{"compound": "wurtzite GaN", "system": "Mn on the Ga site next to F on the N site, charge +1, spin 5/2, about Cs symmetry, nucleus: N with 3 Ga at 1.90 to 1.92 Å and 1 Mn at 2.03 Å, 2.03 Å from the atom with the most spin", "method": "hybrid DFT (HSE06)", "smallest-magnitude principal value of the ¹⁴N hyperfine tensor [MHz]": 0.28, "intermediate-magnitude principal value of the ¹⁴N hyperfine tensor [MHz]": 0.52, "¹⁴N hyperfine A-tensor eigenvalue with the largest absolute value [MHz]": 1.28, "core-polarization correction to the ¹⁴N Fermi-contact hyperfine coupling [MHz]": -0.25}
{"compound": "elementary step HfH(NH)F* → Hf(NH)F* + H* at the Hf/N-terminated (100) surface of HfN", "method": "harmonic transition-state theory on RPBE//rev-vdW-DF2", "log10 of the forward rate coefficient in s⁻¹ at 200 °C": 1.7, "log10 of the forward rate coefficient in s⁻¹ at 300 °C": 3.6, "log10 of the forward rate coefficient in s⁻¹ at 400 °C": 5.0, "log10 of the reverse rate coefficient in s⁻¹ per surface site at 300 °C, for unit coverages of the reacting species": 8.6}
{"compound": "HfSSe on HfS2 with the Se plane at the interface (Se-Hf-S upward), midway between AbC AbC and AbC BcA stacking", "system": "stacking order: bottom → top, anions: uppercase, in-plane lattices: strained to match", "method": "r²SCAN+rVV10", "remark": "not checked against measurements", "interlayer sliding energy measured from the AbC AbC registry [meV per unit cell]": 23.24, "van der Waals gap (distance between facing atomic planes) [Å]": 3.236, "electrostatic potential difference (vacuum above minus vacuum below) [mV]": 41.1}
{"compound": "amorphous In-Ga-Zn oxide (In:Ga:Zn = 4:1:1)", "system": "O atom (bonded to 1 In and 2 Zn; 2.51 Å from the defect) at interstitial H (charge -1; as H on metal; nearest metals Ga at 1.6 Å, Zn at 1.8 Å, In at 2.5 Å, Zn at 2.7 Å and Ga at 3.1 Å)", "method": "HSE06 on r²SCAN geometries", "remark": "such values missed their lab check; a learned potential made the glass; usually not the lowest form at this charge; includes a lasting rearrangement of the glass", "NQCC C_Q for ¹⁷O [MHz]": 4.99}